Simulation summary

Sr$_{2}$MnGeO$_{6}$ (Fm$\bar{3}$m) was studied in DFT (r2SCAN), where its net magnetic moment μ equals 0.00 Bohr magnetons per atom.
NiVO$_{3}$ (Cc) was studied in r²SCAN+U, where its cell volume per atom equals 9.8 Å^3/atom.